DFT results

Q: What does HSE06 give for monoclinic FePtSe₄ (P2₁/c) (remark: doubtful: it relaxed to a cell whose proportions differ from the given one's by over 8%)?
A: The calculated band gap is 0.53 eV.

Q: What does SOGGA give for hexagonal Ti₃Pd₁₃ (P6̄m2) (same cell size and shape as Ti₃Ni₁₃)?
A: The electronic DOS in a window of about ±0.4 eV centered on the Fermi energy is 0.644 states/eV per atom.